HSE run on alpha-quartz SiO2 (space group P3221), Hf on Si's site next to Zr on Si's site, in its lowest form at each charge (remark: the supercell may bias an open shell's anisotropy; depends on the cell's size; not checked against measurements) finished: gradient of formation energy against tensile biaxial strain, (001) plane, charge +1, p-type limit (E_F at VBM) = -85 meV/%, strain derivative of the defect formation energy for uniaxial stress along [100] (tensile strain positive), charge state +1, E_F at the VBM, minimum over defect orientations = -68 meV/%, upper limit over orientations of the formation energy vs. tensile strain slope, uniaxial stress along [100], charge +1, Fermi energy at the valence band edge = -5 meV/%
r2SCAN (VASP) run on Ag (space group Fm-3m), Be on Ag's site at the coherent twin boundary on (111) finished: beryllium Bader net charge at the nearest site to the fault plane = 0.8 e, minimum Be–Ag separation for the site nearest the fault plane = 2.832 Å, off-center displacement of Be at the site closest to the fault plane = 0.00 Å, Bader charge of Be far from the fault = 0.8 e, shortest Be–Ag bond length far from the fault = 2.832 Å, Be off-site displacement (far from the fault plane) = 0.00 Å